First-principles data

crystal & symmetry & method & result \\
\hline
simple cubic elemental antimony & - & DFT (PBE) & density of states within about 0.2 eV of the Fermi level 0.502 states/eV per atom; mean Fermi velocity 15.59 10⁵ m/s \\
monoclinic Ga$_{6}$SSe$_{5}$ & Cm, monoclinic & rev-vdW-DF2 & hole mass (harmonic mean over directions) 0.220 m_e \\